We ran DFT-r2SCAN on triclinic Mn3Cd2CuO8 (P-1, #2) and found that its magnetization M is 0.71 Bohr magnetons per atom.

When NaGa2H7 (Pc) is calculated with DFT-r2SCAN, the magnetization M is 0.00 Bohr magnetons per atom.